Task: estimate the LDA (VWN) result for the (10-10) surface of CoCu (space group P-3m1) (8.6 Å film).
Answer: net moment 0.79 μB per atom

Q: What does DFT (PBEsol) give for the (100) surface of Ga2PAs (space group Pmn21) (3.9 Å film)?
A: The ionization potential is 5.40 eV.

Task: estimate the DFT (PBE) result for Zn at the Si position in B20 manganese silicide (12.5% Zn substitution).
Answer: density of states within about 0.4 eV of the Fermi level 0.719 states/eV per atom, spin polarisation near the Fermi level -14.47 %, net spin moment of the cell 9.561 μB and largest spin moment on one atom 1.613 μB

Task: estimate the DFT (PBE) result for a neutral Nb-site vacancy (site 1 of 3) in NbSiC2 (space group P3m1) (48-atom simulation cell).
Answer: density of states within about 0.4 eV of the Fermi level 0.357 states/eV per atom

Q: What does DFT (r2SCAN) give for SrCaTiSnO6 (space group Pmmm) (remark: doubtful)?
A: The hole mass (harmonic mean over directions) is 1.143 m_e.

Task: estimate the DFT (PBE) result for ferroelectric LiNbO3 (space group R3c).
Answer: lattice constant a 5.190 Å, lattice constant c 14.02 Å, density 4.506 g/cm³, mean distance to the nearest neighbour 1.924 Å and mean distance from Nb to its 3 nearest neighbours 1.884 Å
In experiments on it, a = 5.147, c = 13.856 Å (trigonal R3c, 298 K) and the density is 4.64 g/cm³ (298 K).

Task: estimate the DFT (PBEsol) result for La substituting for Hf in HfO2 (space group P42/nmc) (under +0.75% of biaxial strain in the (001) plane, 1 in 8) (remark: doubtful: it includes the strain energy of another functional's geometry).
Answer: substitution energy 2.87 eV

Task: estimate the DFT (r2SCAN) result for the (11-20) surface of Ti2Co3Al3 (space group R3m) (5.5 Å film) (remark: doubtful).
Answer: net moment 0.68 μB per atom

Task: estimate the rev-vdW-DF2 result for WMoSe2Te2 (space group P-6m2).
Answer: lattice constant a 3.412 Å and lattice constant c 13.61 Å

Q: What does DFT (PBE) give for chromium disulfide (110) (space group I-42d) (slab thickness = 9.0 Å)?
A: The surface energy is 0.27 J/m².

Task: estimate the DFT (PBE) result for Sc substituting for Ti (site 2 of 2) in Ti2IrPtSi4 (space group Pm) (25% Sc).
Answer: lattice constant a 4.683 Å, lattice constant b 3.886 Å, lattice constant c 6.584 Å, mean distance from the doped site to its 7 nearest neighbours 2.701 Å and change in volume per atom 2.318 %

Task: estimate the PBE+D3(BJ) result for a neutral Bi-site vacancy (site 1 of 3) in BiSbTe2 (space group P3m1) (36-atom simulation cell).
Answer: mean outward shift of the defect site's first shell of neighbours -0.036 Å and largest shift of a host atom 0.240 Å